DFT results

We ran r2SCAN+D3(BJ)-ATM on Sn2CdO3 [C2/m, no. 12] (under uniaxial strain of +2.4% in the [010] direction, other dimensions fixed) and found that its mean electron effective mass is 0.47 electron masses. We ran PET-OMat-S (machine-learned potential) on Rh3Nb [Pm-3m, no. 221] (under an applied pressure of 7.5 GPa) and found that its shear modulus (Hill average) is 151.8 GPa, its Young's modulus (Hill average) is 384.7 GPa, its elastic constant C11 is 416.9 GPa, its elastic constant C12 is 205.0 GPa, its elastic constant C44 is 193.1 GPa and its Poisson's ratio (Hill average) is 0.267. When α-Sc is calculated with r²SCAN, the density of states within about 0.2 eV of the Fermi level is 1.928 states/eV per atom. We ran GGA-PBE on Ti4TaGa4Al [C2/m] (+2% uniaxial strain along [001]) and found that its volume is 16.2 Å³ per atom. When BaO [P4/nmm] (on the lattice of PbO) is calculated with vdW-DF-cx, the hole mass (harmonic mean over directions) is 1.508 m_e. We ran MACE-MPA-0 (machine-learned potential) on Ga2In2PSb3 [R3m, no. 160] and found that its volume is 30.4 Å³ per atom. When Pt4S3Se5 [P3m1, no. 156] is calculated with rev-vdW-DF2, the density of states within about 0.4 eV of the Fermi level is 0.219 states/eV per atom. When NiIrTi2Si2 [Pmn2_1, no. 31] ((100)-plane biaxial strain: -1.5%) is calculated with GGA-PBEsol, the volume is 13.4 Å³ per atom. When GaB2N2Sb [Cm] is calculated with rVV10, the density is 3.436 g/cm³, the mean distance to the nearest neighbour is 1.594 Å, the lattice constant a is 6.844 Å, the lattice constant b is 7.600 Å, the lattice constant c is 4.953 Å and the β of the conventional cell is 115.2 °. When SnS2 (P-3m1) is measured, the band gap is 2.2 eV (n-type). We ran r2SCAN+D3(BJ) on 1T-SnS2 ((0001)-plane biaxial strain: -0.8%) and found that its calculated band gap is 1.84 eV. We ran GGA-PBEsol on MnCoGeSi [P21] and found that its formation energy is -0.39 eV per atom. We ran GGA-PBE on InGaAl2N4 [Cm] and found that its calculated band gap is 1.59 eV. We ran GGA-PBEsol on V2N [P-31m, no. 162] (fixed Ta2N cell) and found that its density of states within about 0.2 eV of the Fermi level is 0.912 states/eV per atom. Measurements on GaN (hexagonal, P63mc) find a band gap of 3.4 eV. When GaN [P6_3/mmc, no. 194] is calculated with WC, the calculated band gap is 0.94 eV. We ran GGA-PBEsol on Na3Cl2Br [P-6m2] (-3% biaxial strain in the (0001) plane) and found that its static dielectric constant is 6.0. We ran r²SCAN on MoW6 [R-3, no. 148] and found that its lattice constant a is 11.87 Å, its lattice constant c is 2.742 Å, its density is 17.85 g/cm³, its mean distance to the nearest neighbour is 2.742 Å, its shortest distance from W to its first shell of neighbours is 2.742 Å and its longest distance from W to its first shell of neighbours is 2.749 Å.